| Crystal | Symmetry | Theory | Remark | Total energy with respect to the P-31m configuration with 67% unlike-atom pairs [meV per atom] |
|---|---|---|---|---|
| Zr2TiS6 | #163 | MACE-MPA-0 (machine-learned potential) | doubtful: it includes the strain energy of another functional's geometry | 0.601 |